Crystal; Symmetry; System; Theory; Remark; Result; experiment
NiAu5Cu6; Cmmm; (010) surface, 11.7 Å film; HISS; doubtful: it includes the strain energy of another functional's geometry; surface energy 1.2 J/m2; -
CoRh2S3Se; R-3m, No. 166; -; PBEsol; doubtful: the cell and its end members may not have kept one structure; energy of mixing from CoRh2S4 and CoRh2Se4 in the Fd-3m structure 9.496 meV/atom; -
MgYHgTl; F-43m; -; SevenNet-0 (machine-learned potential); -; "shear modulus (Hill average) 9.39 GPa; Young's modulus (Hill average) 26.54 GPa; elastic constant C11 59.05 GPa; elastic constant C12 47.15 GPa; elastic constant C44 12.74 GPa; Poisson's ratio (Hill average) 0.413"; -
K3 O9 Ta2 Ti1; P3̄m1; neutral titanium antisite on the potassium site (site 1 of 2), 30-atom supercell, elemental reference states; HSE06; doubtful: it includes the strain energy of another functional's geometry; formation energy -5.6 eV; -
Al5IrRh4 (101) surface; P4/mmm, No. 123; 11.7 Å thick film; r2SCAN+D3(BJ)+SOC; doubtful: it includes the strain energy of another functional's geometry; surface energy 3.2 J/m2; -
B3 magnesium selenide; -; S_Se, 1 out of 27; HSE06; -; "theoretical widest gap near the Fermi level 3.681 eV; theoretical gap between filled and empty levels 3.681 eV"; undoped MgSe (zinc blende, F-43m): band gap = 4.05 eV (300 K)
Nb2Te6Zr; C2/m, No. 12; two-dimensional (2D) nanosheet, number of layers: 1; r2SCAN+D3(BJ); doubtful: the cells may differ in a second way, such as a distortion that only some of them made, so their differences needn't come from the stated change; formation energy -0.6 eV/atom; -
ScSbSe3; -; Pb substituting for Sb in a sheet, 1 in 4; HSE06; doubtful; work function 6.3 eV; -
AlGaS2I2; Pc; -; DD-PBE0; -; theoretical band gap 2.7 eV; -
AsCa2NZn (010) surface; P21/m, No. 11; 5.7 Å thick film; PBEsol; -; ionization potential 4.0 eV; -
Sb2Se2Te; R3m, No. 160; As_Sb (next to 3 Se and 3 Te), 1 out of 14; HSE06+D3(BJ); doubtful: it includes the strain energy of another functional's geometry; substitution energy 0.4 eV; -
AlC2W; P3m1, No. 156; Si_C (next to 1 Al and 3 W), 1 out of 18; PET-MAD-S 1.6 (machine-learned potential); -; substitution energy 2.3 eV; -